Formula; Symmetry; System; Theory; Remark; Workfunction [eV]
tetragonal Ba-Mg compound BaMg(101); No. 123; d_slab = 12.1 Å; HSE12s; -; 2.48
MgLa3Al; -; (001) film, about 11 Å thick ({110} on the underlying tetragonal axes); HSE06; -; 3.21
hexagonal Ca-V-Ir compound Ca2VIr3(10-10); No. 194; d_slab = 4.7 Å; HSE06; -; 2.93
Mn2Co4Ga2C; -; (101) film, about 8 Å thick (on the ordered crystal's own axes), with Ni for the outermost Co; GGA-PBEsol; -; 4.85
Sc2Ge; P4/nmm; (001) surface, 22.3 Å film; r²SCAN; -; 2.99
tetragonal Fe-Zn compound FeZn2(110); No. 139; d_slab = 3.6 Å; LDA; -; 3.71
tetragonal Ti-Fe-In compound TiFe2In(110); No. 123; d_slab = 4.2 Å; GGA-PBEsol; doubtful; 4.33
tetragonal Pd-Ag-Zn compound PdAgZn2(110); No. 123; d_slab = 6.0 Å; GGA-PBEsol; -; 4.54
LaY2In6; P6/mmm; (10-10) surface, 14.7 Å film; r²SCAN; -; 4.11
Rh-Cu-Al compound RhCu4Al5; -; film with its surfaces parallel to the (110) planes, t_film ≈ 9 Å, surface ∥ parent {310}_cubic, outermost Cu → Ag; r²SCAN; -; 4.18
monoclinic Pd-Au-Ag compound Pd2Au2Ag3(110); No. 12; d_slab = 3.7 Å; HSE06; -; 4.44
hexagonal titanium gold arsenide (Ti6AuAs2); No. 189; (10-10) slab, d_slab = 12.1 Å; GGA-PBEsol; -; 4.05
orthorhombic Mg-Pd compound MgPd2(001); No. 62; d_slab = 16.2 Å; GGA-PBEsol; -; 4.12
CaZnAsCl; -; Te_Cl in a sheet, 1 in every 8 substituted; r²SCAN; doubtful; 5.15
hexagonal scandium zinc telluride (Sc6ZnTe2); No. 189; (10-10) slab, d_slab = 13.3 Å; r²SCAN+SOC; -; 3.46
monoclinic Mn-Au-Ag compound MnAu6Ag2(100); No. 12; d_slab = 8.6 Å; GGA-PBEsol; -; 4.79
rhombohedral Sc2PTe2; No. 166; two-dimensional (2D) nanosheet, 2 ML; r²SCAN+D3(BJ); doubtful; 5.68
cubic Hg-Tl compound HgTl(110); No. 221; d_slab = 8.0 Å; r²SCAN+SOC; -; 3.94
tetragonal niobium nickel silicide (NbNiSi); No. 129; (100) slab, d_slab = 3.5 Å; HSE06; -; 4.21
HfTa2Nb2; R-3m; (10-11) surface, 11.7 Å film; BEEF-vdW; -; 3.92
tetragonal scandium cobalt aluminum germanide (Sc2CoAl4Ge2); No. 139; (100) slab, d_slab = 6.0 Å; HSE06; -; 4.35
monoclinic Ag-In-Sn compound AgInSn3(001); No. 12; d_slab = 5.8 Å; v2-sregTM; -; 4.24
Zr4CSb2As; -; film with its surfaces parallel to the (11-20) planes, thickness ~7 Å, Sn replacing the outermost Sb atoms; HSE03; -; 3.83
rhombohedral Ag-Cu compound Ag2Cu5(11-20); No. 166; d_slab = 6.7 Å; r²SCAN+D3(BJ)-ATM; -; 4.27